First-principles data

formula; system; theory; average volume per atom [Å3/atom]
L12-ordered Pt3Ni; ε_biax = +1% in the (001) plane; MEAM (force field); 14.2